{"formula": "Sr4O3", "sg": "P-43m, no. 215", "xc": "N12", "V/N [A^3/atom]": 25.9}
{"formula": "Ir3Si", "sg": "I4/mcm", "case": "Rh substituting for Ir (13-fold site), 16.7% Rh", "xc": "r²SCAN", "DOS within ~0.4 eV of EF [states/eV per atom]": 0.603}
{"formula": "La5Ir2Zn5", "case": "(100)-oriented film, ca. 12 Å thick, in the ordered crystal's own setting, outermost La sites occupied by Sc", "xc": "SG4", "DOS within ~0.2 eV of EF [states/eV per atom]": 0.861}
{"formula": "ω-WB2", "case": "Au_W center, 6.25% Au-doped", "xc": "rMS-RPBEl", "DOS within ~0.4 eV of EF [states/eV per atom]": 0.263}
{"formula": "PbAl2ZrO6", "sg": "P-3m1", "case": "(10-10) surface, 9.0 Å film", "xc": "vdW-DF3-opt2", "electron affinity (EA) [eV]": 3.00}
{"formula": "Li5HF4", "sg": "R-3m, no. 166", "case": "neutral V_Li center (site 2 of 3), 40-atom cell, μi = μi(pure element)", "xc": "LDA", "remark": "doubtful: it includes the strain energy of another functional's geometry", "E_f [eV]": 4.10}
{"formula": "GeSi2", "sg": "P63/mmc, no. 194", "case": "neutral V_Ge center, Si-rich environment, 36 atoms per supercell", "xc": "r²SCAN", "E_f [eV]": 2.90}
{"formula": "1T-NbS2", "xc": "r2SCAN+D3(BJ)", "elastic modulus C33 [GPa]": 51.04, "elastic modulus C44 [GPa]": 16.44, "νH": 0.216}